Simulation summary

r2SCAN run on SiC (F-43m, #216), tensile loading in the [211] direction, uniaxial stress state finished: ε_trans (⊥ load, ⊥ [01-1]) at ε_axial = +15% = -1.2 %, ε_trans (⊥ load, ⊥ [01-1]) at ε_axial = +17.5% = -1.3 %, ε_trans (⊥ load, ⊥ [01-1]) at ε_axial = +18.8% = -1.3 %, ε_trans (⊥ load, ⊥ [01-1]) at ε_axial = +20% = -1.3 %
r2SCAN run on BAs (F-43m, #216), uniaxial tension along [111] superimposed on a constant hydrostatic pressure of 8 GPa, other stress components relaxed, stress and strain relative to the hydrostatic state finished: transverse strain along [1-10] at 1% tensile strain = -0.1 %, transverse strain along [1-10] at 2.5% tensile strain = -0.3 %, transverse strain along [1-10] at 5% tensile strain = -0.5 %, transverse strain along [1-10] at 7.5% tensile strain = -0.7 %, transverse strain along [1-10] at 10% tensile strain = -0.8 %, transverse strain along [1-10] at 12.5% tensile strain = -0.9 %